Simulation summary

formula  symmetry  case  theory  result
Mo2STe3  C2/m  sheet, 4 layers  DFT (LDA)  CBM depth below vacuum 4.19 eV
potassium sodium oxide (KNa<sub>7</sub>O<sub>4</sub>)  Imm2  -  hybrid DFT (HSE06)  crystal density 2.089 g/cm3; ⟨d<sub>NN</sub>⟩ 2.300 angstrom; length of lattice vector a 7.315 angstrom; b 7.399 angstrom; lattice constant c 7.754 angstrom; average nearest-neighbor distance around K (CN = 3) 2.547 angstrom